Calculated properties

[PBEsol] (100) intermetallic Fe3RhPd2 surface (No. 65), d_slab = 5.7 Å: net magnetization = 1.84 Bohr magnetons per atom
[HISS] uranium oxide U3O8 (No. 189), (10-10) surface, d_slab = 5.9 Å: net magnetization = 0.18 Bohr magnetons per atom
[vdW-DF2] MnO2 (Fd-3m) (remark: not the ground state): net magnetization = 1.00 Bohr magnetons per atom
[r2SCAN] tungsten iron phosphide W2Fe3P (No. 194): net magnetization = 1.25 Bohr magnetons per atom
[PBEsol] (110) MoGeO4 surface (No. 109), d_slab = 6.8 Å: net magnetization = 0.00 Bohr magnetons per atom
[HSE06] Gd2Pd6In (P-3m1): net magnetization = 1.60 Bohr magnetons per atom
[PBEsol] intermetallic NbFe3Ga2 (No. 164): net magnetization = 0.12 Bohr magnetons per atom
[r2SCAN] (010) intermetallic V2FePt3 surface (No. 65), d_slab = 11.3 Å (remark: not the ground state; doubtful: the run may have ended in a false, metastable or unconverged electronic or spin state): net magnetization = 0.82 Bohr magnetons per atom
[OFR2] intermetallic MnFe4 (No. 139): net magnetization = 1.93 Bohr magnetons per atom
[MS-B86bl] hafnium manganese phosphide Hf6MnP2 (No. 189): net magnetization = 0.16 Bohr magnetons per atom
[r2SCAN] (001) GdFeO3-type MnBiO3 surface, d_slab = 5.4 Å: net magnetization = 0.80 Bohr magnetons per atom
[BEEF-vdW] (100) intermetallic FeCoGa surface (No. 107), d_slab = 4.3 Å: net magnetization = 1.34 Bohr magnetons per atom